Crystal  Symmetry  Method  Formation energy [eV per atom]
HfPd$_{4}$In$_{3}$  R$\bar{3}$m  DFT (PBEsol)  -0.60